DFT-r2SCAN run on spinel HgAl2S4, face: (1 1 1) finished: γ_(111) for the most stable termination = 0.58 J/m^2